DFT results

Formula & Case & Functional & Remark & Result \\
\hline
adsorbed Al(C2H5)Br2 on the Al-terminated γ-TiAl(110) surface & - & rev-vdW-DF2 & - & shortest Al–Ti bond length between adsorbate and surface 2.79 angstrom; shortest Al_ads–Al_surf distance 2.91 angstrom; shortest Br–Al bond length between adsorbate and surface 2.48 angstrom; longest Al–Br bond in the adsorbed species 2.66 angstrom; r(Al–C) within the adsorbate 2.00 angstrom; r(C–C) within the adsorbate 1.53 angstrom \\
AlH3(NMe3) adsorbed on bare C54-TiSi2(001) & undissociated, 0.64 molecules/nm² & r2SCAN+rVV10 & the thin slab distorts; the surface is metastable, as it has a lower form & shortest bond from adsorbate Al to surface Ti 3.01 angstrom; shortest bond from adsorbate Al to surface Si 2.59 angstrom; shortest bond from adsorbate H to surface Ti 1.85 angstrom; largest adsorption-induced change in Al-H bond length 0.184 angstrom; largest adsorption-induced change in Al-N bond length 0.074 angstrom \\
Al(CH3CH(CH2)CH3) adsorbed on Al-terminated Al3Ti(110) & - & rev-vdW-DF2 & - & shortest Al–Ti bond length between adsorbate and surface 2.57 angstrom; shortest Al_ads–Al_surf distance 2.90 angstrom; r(Al–C) within the adsorbate 1.99 angstrom; longest C-C bond length in the adsorbate 1.54 angstrom \\
AlCl3 adsorbate on the Ti-terminated face of bare TiN(111) & undissociated, 1.08 molecules/nm² & r2SCAN+rVV10 & the slab's magnetism is unchecked; the slab's magnetism is probably much exaggerated; at best metastable, as a reacted form is lower in r2SCAN+rVV10 & shortest bond from adsorbate Al to surface Ti 2.74 angstrom; shortest bond from adsorbate Cl to surface Ti 2.69 angstrom; largest adsorption-induced change in Al-Cl bond length 0.121 angstrom \\